Simulation summary

We ran DFT (PBEsol) on KClF2 (P63/mmc) and found that its conduction-band effective mass is 1.27 mₑ. We ran DFT (PBEsol) on ordered Zn0.5Hg0.5SiO3 (R3) and found that its conduction-band effective mass is 0.31 mₑ. We ran DFT (r2SCAN) on LiSc2BiO6 (R3) and found that its conduction-band effective mass is 0.79 mₑ. We ran vdW-DF-C09 on the cesium bismuth sulfide CsBiS2 (R-3m) and found that its conduction-band effective mass is 0.23 mₑ. When Al2AsBa2P3Sr (Cm) is calculated with DFT (r2SCAN), the conduction-band effective mass is 0.36 mₑ. We ran DFT (PBEsol) on ordered Ge0.25Sn0.5Si0.25O2 (Cmm2) and found that its conduction-band effective mass is 0.23 mₑ. When the cesium lead bismuth iodide CsPbBiI6 (P312) is calculated with DFT (r2SCAN), the conduction-band effective mass is 0.70 mₑ. When AlAsGaInSb2 (Cc) is calculated with DFT (PBEsol), the conduction-band effective mass is 0.03 mₑ. When Sc3VO4Cl4 (Fmm2) is calculated with MS1 (remark: doubtful), the conduction-band effective mass is 4.47 mₑ. When LiTaSe2 (P-6m2) is calculated with DFT (r2SCAN), the conduction-band effective mass is 0.58 mₑ. When MgGeN2 (I-42d) is calculated with GLLB-SC, the conduction-band effective mass is 0.27 mₑ. We ran BEEF-vdW on Br4I2MgTh (C2/m) (remark: doubtful) and found that its conduction-band effective mass is 7.51 mₑ.